Computed values

compound & symmetry & theory & result \\
\hline
TlYI$_4$ & C2/m, monoclinic & r²SCAN+rVV10 & mean Bader atomic volume of thallium 33.9 Å³; mean Bader atomic volume of yttrium 16.0 Å³; mean Bader atomic volume of iodine 50.2 Å³ \\
MgRu$_6$Si$_5$ & Immm, orthorhombic & r²SCAN & mean Bader atomic volume of magnesium 4.5 Å³; mean Bader atomic volume of ruthenium 16.0 Å³; mean Bader atomic volume of silicon 10.0 Å³ \\
FrZnVF$_6$ & Imma, orthorhombic & r²SCAN+U & mean Bader atomic volume of francium 41.1 Å³; mean Bader atomic volume of zinc 8.5 Å³; mean Bader atomic volume of vanadium 7.7 Å³; mean Bader atomic volume of fluorine 14.4 Å³ \\
Mg$_2$Ir & Cmcm, orthorhombic & r²SCAN & mean Bader atomic volume of magnesium 5.7 Å³; mean Bader atomic volume of iridium 36.7 Å³ \\